1. TiCu2Al (F-43m): SevenNet-0 (machine-learned potential) lowest optical phonon at the zone centre (negative if imaginary) 137.1 cm⁻¹
2. orthorhombic ordered Mg₀.₂₅Zn₀.₂₅Hg₀.₅Se₀.₂₅Te₀.₇₅ (Pmm2): DFT-PBEsol lowest optical phonon at the zone centre (negative if imaginary) 22.91 cm⁻¹
3. rhombohedral Ca₂AuP (R3m): optB88-vdW lowest optical phonon at the zone centre (negative if imaginary) 74.78 cm⁻¹
4. cubic PdGe (palladium monogermanide) (P2₁3), external pressure of 5 GPa: PET-OMAD-S (machine-learned potential) lowest optical phonon at the zone centre (negative if imaginary) 64.50 cm⁻¹